DFT results

- bilayer of GaSe-type In2SeTe (Se-In-In-Te from the bottom) in AbbA AccA stacking, site order: bottom to top, uppercase = anion: LDA (remark: not checked against measurements) energy difference from the AbbA BaaB stacking 86.57 meV per unit cell, interlayer separation measured between the facing planes of atoms 3.862 angstrom, electrostatic potential jump from the vacuum below to the vacuum above 546.3 mV